PbSnSe2(11-20) surface [R-3m, rhombohedral], 6.4 Å thick film by r²SCAN => surface energy per unit area 0.50 J m-2
Heusler ScAu2Al(110) surface, 9.2 Å thick film by r²SCAN+D3(BJ) => surface energy per unit area 1.52 J m-2
RuNi2Cu(11-20) surface [R3m, rhombohedral], 5.1 Å thick film by HSE06 (remark: doubtful: it includes the strain energy of another functional's geometry) => surface energy per unit area 1.80 J m-2
In2S3(11-20) surface [R-3c, rhombohedral], 6.6 Å thick film by LDA (remark: doubtful: it includes the strain energy of another functional's geometry) => surface energy per unit area 0.60 J m-2
ScZrIn(10-10) surface [P6_3/mmc, hexagonal], 8.6 Å thick film by PBEsol => surface energy per unit area 1.51 J m-2
Hf5TaRu6(001) surface [Immm, orthorhombic], 13.6 Å thick film by PET-MAD-S 1.6 (machine-learned potential) => surface energy per unit area 2.33 J m-2
MgCdZnTe3(010) surface [Imm2, orthorhombic], 8.9 Å thick film by HSE06 => surface energy per unit area 0.27 J m-2
YAgSe2(100) surface [P-42_1m, tetragonal], 6.6 Å thick film by HSE06 => surface energy per unit area 0.42 J m-2
antifluorite Mg2Si(111) surface, 14.6 Å thick film by PBEsol => surface energy per unit area 0.67 J m-2
Rb2LiCrI6(10-10) surface [P-3m1, trigonal], 6.8 Å thick film by r²SCAN+rVV10 (remark: doubtful: it includes the strain energy of another functional's geometry) => surface energy per unit area 0.14 J m-2
Ta4Pd [Fmmm], (010) surface, 9.0 Å film by PET-MAD-S 1.6 (machine-learned potential) => surface energy per unit area 2.47 J m-2
YAg2Al [Fm-3m], (110) surface, 7.1 Å film by r²SCAN+rVV10 (remark: doubtful: it includes the strain energy of another functional's geometry) => surface energy per unit area 1.35 J m-2
LiTl [Pm-3m], (110) surface, 21.7 Å film by r²SCAN+SOC (remark: doubtful) => surface energy per unit area 0.44 J m-2
KLi2F3 [I4/mmm], (100) surface, 3.8 Å film by HSE06 => surface energy per unit area 0.40 J m-2
Zr5Fe4Rh [P4/mmm], (101) surface, 12.4 Å film by PBEsol => surface energy per unit area 2.56 J m-2
FeCo2Ni2 [I4mm], (110) surface, 3.5 Å film by r²SCAN => surface energy per unit area 2.45 J m-2